Simulation summary

[RPBE on r2SCAN geometries] cubic RhAl (rhodium aluminide) in Pm-3m, No. 221, La solute, Δμi ≤ 0 and vacancy E_f ≥ 0 as the only bounds on the rich limits, no limits from other compounds (remark: the same calculation in r2SCAN missed its lab check; may not be converged with the cell's size; this route is in doubt): equilibrium activation energy of diffusion by Rh vacancies, from its most stable site (Rh-rich) = 8.23 eV, equilibrium activation energy of diffusion by Rh vacancies, from its most stable site (Al-rich) = 3.47 eV